Computed values

At the DD-r2SCAN level, a fluorine interstitial defect complexed with a hydrogen interstitial defect in m-hafnium oxide (spin-polarized, total moment 1 μB at charge state -1 and 0 μB at charge state -2, not the lowest-energy structure but a metastable one at charge state -1) (remark: one charge is never the lowest (negative U); the pair isn't bound at some charges; such values missed their lab check) shows a vertical emission energy if radiative (electron capture at charge -1) of 1.12 eV and a vertical photoionization energy (electron release from charge -2) of 5.04 eV.
According to HSE, chromium replacing indium in bixbyite indium oxide (Ia-3) (on In bonded to 6 O at 2.18 Å on average, magnetization 2 μB per cell at charge +1 and 3 μB per cell at charge 0, not the lowest-energy form at charge +1) (remark: the host also self-traps holes; such energies were too low in their lab check) has a vertical emission energy if radiative (hole capture at charge 0) of 0.14 eV and a vertical photoionization energy (hole release from charge +1) of 1.93 eV.
According to HISS, the aluminum–vacancy pair in diamond cubic silicon (Fd-3m) (spin-polarized, total moment 0 μB at charge state +1 and 1 μB at charge state 0) (remark: such values missed their lab check) has a vertical emission energy if radiative (electron capture at charge +1) of 0.99 eV, a vertical photoionization energy (electron release from charge 0) of 1.16 eV, a vertical emission energy if radiative (hole capture at charge 0) of 0.26 eV and a vertical photoionization energy (hole release from charge +1) of 0.43 eV.
At the r²SCAN level, iron replacing gallium in beta-gallium oxide (6-fold O-coordinated Ga site, mean distance 2.00 Å, total magnetic moment 4 μB for q = +1 and 5 μB for q = 0) (remark: the spin is unsure; such energies were too low in their lab check) shows a vertical emission energy if radiative (electron capture at charge +1) of 1.48 eV.
According to HISS, a rhodium interstitial defect in sapphire (alumina) (spin-polarized, total moment 2 μB at charge state +1 and 1 μB at charge state 0) (remark: such values missed their lab check) has a vertical emission energy if radiative (electron capture at charge +1) of 0.95 eV, a vertical photoionization energy (electron release from charge 0) of 5.36 eV, a vertical emission energy if radiative (hole capture at charge 0) of 4.08 eV and a vertical photoionization energy (hole release from charge +1) of 8.49 eV.
According to r²SCAN, platinum replacing silicon in β-silicon nitride (P6_3/m) (spin-polarized, total moment 0 μB at charge state 0 and 1 μB at charge state -1) (remark: a lower electronic state was found; such energies were too low in their lab check) has a vertical emission energy if radiative (electron capture at charge 0) of 2.67 eV, a vertical photoionization energy (electron release from charge -1) of 4.14 eV, a vertical emission energy if radiative (hole capture at charge -1) of 0.85 eV and a vertical photoionization energy (hole release from charge 0) of 2.32 eV.
At the DD-r2SCAN level, B on Si's site next to a vacancy of C in 4H-SiC (P63mc) (on the hexagonal site of C and the quasi-cubic site of Si, net spin 1 μB at charge 0 and 0 μB at charge -1) (remark: such values missed their lab check) shows a vertical emission energy if radiative (electron capture at charge 0) of 0.21 eV, a vertical photoionization energy (electron release from charge -1) of 1.16 eV, a vertical emission energy if radiative (hole capture at charge -1) of 2.34 eV and a vertical photoionization energy (hole release from charge 0) of 3.29 eV.
At the DD-r2SCAN level, palladium replacing silicon in alpha-quartz silica (spin-polarized, total moment 1 μB at charge state -1 and 0 μB at charge state -2, not the lowest-energy structure but a metastable one at charge state -2) (remark: a lower electronic state was found; a lower state was found; such values missed their lab check) shows a vertical emission energy if radiative (electron capture at charge -1) of 2.44 eV, a vertical photoionization energy (electron release from charge -2) of 5.13 eV, a vertical emission energy if radiative (hole capture at charge -2) of 5.45 eV and a vertical photoionization energy (hole release from charge -1) of 8.15 eV.
At the HISS level, yttrium replacing silicon in zinc-blende Si0.5Ge0.5 (ordered alloy, total magnetic moment 1 μB for q = 0 and 0 μB for q = -1) (remark: such values missed their lab check) shows a vertical emission energy if radiative (electron capture at charge 0) of 0.64 eV, a vertical photoionization energy (electron release from charge -1) of 0.97 eV, a vertical emission energy if radiative (hole capture at charge -1) of 0.38 eV and a vertical photoionization energy (hole release from charge 0) of 0.71 eV.
At the r²SCAN level, Pt on Ge's site in diamond-cubic Ge (Fd-3m) (net spin 1 μB at charge +1 and 0 μB at charge 0) (remark: the spin is unsure; such energies were too low in their lab check) shows a vertical emission energy if radiative (electron capture at charge +1) of 0.42 eV.
According to HISS, a vacancy of N in wurtzite AlN (P63mc) (net spin 0 μB at charge +3 and 1 μB at charge +2) (remark: such values missed their lab check) has a vertical emission energy if radiative (electron capture at charge +3) of 3.97 eV, a vertical photoionization energy (electron release from charge +2) of 6.51 eV, a vertical emission energy if radiative (hole capture at charge +2) of 0.11 eV and a vertical photoionization energy (hole release from charge +3) of 2.64 eV.
At the DD-r2SCAN level, interstitial H in monoclinic ZrO2 (P21/c) (net spin 1 μB at charge 0 and 0 μB at charge -1, in a metastable form at charge 0) (remark: one charge is never the lowest (negative U); such values missed their lab check) shows a vertical emission energy if radiative (electron capture at charge 0) of 1.02 eV and a vertical photoionization energy (electron release from charge -1) of 4.68 eV.
According to HSE, an indium–oxygen divacancy in IGZO (P2/m) (in the cation-ordered cell, at the In site with 6 O nearest neighbours (average bond 2.19 Å) and the O site with 3 In and 1 Zn nearest neighbours (average bond 2.12 Å), spin moment 2 μB for charge +1 and 1 μB for charge 0) (remark: one charge is never the lowest (negative U); such energies were too low in their lab check) has a vertical emission energy if radiative (electron capture at charge +1) of 1.34 eV and a vertical photoionization energy (hole release from charge +1) of 1.68 eV.
At the HSE level, As on C's site in C (Fd-3m) (net spin 0 μB at charge +1 and 1 μB at charge 0) (remark: such energies were too low in their lab check) shows a vertical emission energy if radiative (electron capture at charge +1) of 0.11 eV, a vertical photoionization energy (electron release from charge 0) of 0.33 eV, a vertical emission energy if radiative (hole capture at charge 0) of 4.96 eV and a vertical photoionization energy (hole release from charge +1) of 5.18 eV.
At the HSE level, K on Ga's site in wurtzite GaN (P63mc) (net spin 0 μB at charge +2 and 1 μB at charge +1) (remark: the spin is unsure; may be a broken-symmetry spin state; such energies were too low in their lab check) shows a vertical emission energy if radiative (electron capture at charge +2) of 2.35 eV and a vertical photoionization energy (hole release from charge +2) of 0.86 eV.